RPBE-D3//r²SCAN+rVV10 predicts that acetone adsorbed on bare α-Al2O3(0001) (molecular adsorbate, areal density 0.73 nm⁻²) has an E_ads (negative for stable adsorption) of -1.48 eV.